Simulation summary

Ba2ZrSnO6 (No. 123), neutral oxygen vacancy (next to 2 Zr), calculated in a cell of 30 atoms by PBE => avg. 1NN radial relaxation around the defect (+ outward, − inward) 0.025 Å, maximum atomic displacement in the host lattice 0.053 Å